{"formula": "single layer of WS2", "case": "recoil ejection of S from the surface, kick 50° from the outward normal at a random open azimuth to the S atom, which has 3 S-W bonds to the surface and is outermost, 1.39 nm² cell at 0 K", "xc": "r²SCAN", "average S-W bond length to the surface before the kick [angstrom]": 2.40, "Bader charge on the kicked S atom before the kick [e]": -0.63, "avg. Bader charge (bonded W neighbors, pre-kick) [e]": 1.25}